Formula; System; Theory; Remark; σ_surf along the 6.37 Å cell vector (tension-positive convention) [N/m]; Surface stress τ transverse to the 6.37 Å unit-cell edge (τ > 0 tensile) [N/m]; abs. shear surface stress (along the 6.37 Å cell axis) [N/m]
unsupported w-GaN(0001) film (P6_3mc, 3 cation layers); 2×2 cell, with 1 × (N³⁻ added on the positive face and N³⁻ taken off on the negative face) per 35 Å² cell; r2SCAN+rVV10; not checked against measurements; -0.32; -0.33; 0.01